Within vdW-DF2, EtSH adsorbed on bare Re(0001) (coverage 0.95 per nm², intact) (remark: the same calculation in r2SCAN+rVV10 missed its lab check; at best metastable, as a reacted form is lower in r2SCAN+rVV10) is found to have an adsorption energy (negative if bound) of -0.81 eV. A complex of In incorporated on the Ga sublattice and the H interstitial in α-gallium nitride (N↑ − N↓ equivalent to 1 μB at q = 0 and 0 μB at q = -1, higher-lying local minimum at q = 0) was studied in DD-r2SCAN + one-dimensional multiphonon theory with HSE06 coupling (remark: one charge is never the lowest (negative U); the pair isn't bound at some charges; such values missed their lab check badly, and real capture can be far faster), where its direct non-radiative multiphonon capture cross-section for electrons at 300 K, defect initially in charge state 0 equals 1.2e-14 cm². Within r2SCAN on r2SCAN+rVV10 geometries, intact adsorbed SiHMe3 on bare monoclinic HfO2(001) (coverage 0.95 per nm²) (remark: the surface is metastable, as it has a lower form; at best metastable, as a reacted form is lower) is found to have an adsorbate-induced vacuum level shift relative to the adsorbate-free surface of -0.85 eV. interstitial F in amorphous In-Ga-Zn oxide (In:Ga:Zn = 1:1:2) was studied in DD-PBE0 (remark: a learned potential made the glass; not checked against measurements; a lower hop is often missed; one hop doesn't show how mobile it is), where its standard deviation over sites of the lowest single-hop barrier for F migration, charge -1 equals 0.35 eV. A complex of the H interstitial and an O self-interstitial in bixbyite indium oxide (Ia-3) (net spin moment: 1 μB for charge 0, 0 μB for charge -1) was studied in r2SCAN meta-GGA (remark: one charge is never the lowest (negative U)), where its mass-weighted structural difference ΔQ = (Σ mi ΔR_i²)^½ between charge states 0 and -1 equals 3.48 amu^½ Å and its peak atomic displacement for the 0/-1 charge-state pair equals 0.18 Å. Within r2SCAN+rVV10, the band of the O-H stretch of weakly hydrogen-bonded OH bonded to Si (the lower in wavenumber of 2 such; one mode per cell) at the reacting site before the step O-HfBr3* + NH3 → O-HfBr2(NH2)* + HBr (earlier: HfBr4 binds at O-H and loses Br as HBr) on low-cristobalite SiO2(101) (single-silanol coverage: 4.9 nm⁻²) (supercell cross-section 1.6 nm²) (remark: such values missed their lab check in r2SCAN+rVV10) is found to have an ω_harm of 3627 cm^-1 and a harmonic band position after H → D exchange of 2642 cm^-1. thermal atomic layer deposition of Mo5Si3 on Si-terminated Mo5Si3(110) using Mo((CH3)3CN)2(N(CH3)2)2 followed by SiH3CH3 (doses: 10 Pa for 2 s then 100 Pa for 10 s, with 5 s purges) was studied in a mean-field microkinetic model on rev-vdW-DF2 (worse than guessing on published processes) (remark: this model missed its lab check; growth from the precursor alone may be false; the model has no sink for the precursor's carbon, so any that stays limits growth; no growth of Mo5Si3, with solid Si3N4 favoured; that may be false, as this functional puts deposition too far uphill), where its net Mo deposition per ALD cycle at 400 °C equals 0.038 atoms/nm² and its net Si deposition per ALD cycle at 400 °C equals 0.076 atoms/nm². The reaction Te-O + H2O → Te-OH + H-O of one molecule with one Te-O bond in a-TeO2 (activated complex for one scissile bond (2.13 Å, chosen for a low TS), attacked Te center bound to 4 O, leaving-group O to 2 Te at 112° to the scissile bond) was studied in r2SCAN+rVV10 (remark: a learned potential made the glass; a higher saddle may lie on the way), where its imaginary-mode wavenumber with the rest of the host held rigid equals 142 cm^-1, its d(Te–O) between the attacked and leaving atoms equals 3.10 Å, its Te(attacked)–O(molecule) distance equals 2.42 Å, its separation of the migrating hydrogen from the molecule-derived oxygen equals 1.16 Å and its O···H distance (leaving atom to transferred atom) equals 1.26 Å.